Calculated properties

compound; space group; method; remark; energy relative to the composition-weighted average of LaCu₅ and LaPt₅ in their P6/mmm forms [meV/atom]
LaCu2Pt3; Cmmm; SCAN; doubtful: it includes the strain energy of another functional's geometry; -140.0